First-principles data

PBEsol gives In2Ga2P3Bi (space group #35) a bulk elastic modulus of 61 GPa.
GAM predicts that RbCsS (space group #131) has a bulk elastic modulus of 15 GPa.
MACE-MPA-0 (machine-learned potential) gives CoZnSi (space group P21/m) a bulk elastic modulus of 117 GPa.
PET-MAD-S 1.6 (machine-learned potential) gives Zn3CdS2Se2 (space group #6) a bulk elastic modulus of 64 GPa.
PBEsol predicts that PbCdPAs (space group #160) has a bulk elastic modulus of 51 GPa.
PBEsol gives YAgAl (space group P-6m2) a bulk elastic modulus of 81 GPa.
HSE06 gives Mg4AuIn (space group I422) a bulk elastic modulus of 49 GPa.
SevenNet-0 (machine-learned potential) gives MgCa2Te2S (space group #71) a bulk elastic modulus of 43 GPa.
PET-OMat-S (machine-learned potential) gives Pd4AgAl5 (space group P4/mmm) a bulk elastic modulus of 132 GPa.
HSE06 predicts that In2BaO4 (space group #11) has a bulk elastic modulus of 110 GPa.
PBEsol gives VWTa2C4 (space group #38) a bulk elastic modulus of 318 GPa.
SevenNet-0 (machine-learned potential) predicts that BiCuNa2 (space group #63) has a bulk elastic modulus of 22 GPa.
PET-OMat-S (machine-learned potential) gives Nb5TaN10 (space group #8) a bulk elastic modulus of 210 GPa.
PBEsol gives GaAl2PAs2 (space group I-4m2) a bulk elastic modulus of 76 GPa.
PET-OMat-S+D3(BJ) (machine-learned potential) gives Al2PbBr6 (space group R3) a bulk elastic modulus of 9 GPa.
PET-OMat-S (machine-learned potential) gives MnCa2O3 (space group #164) a bulk elastic modulus of 113 GPa.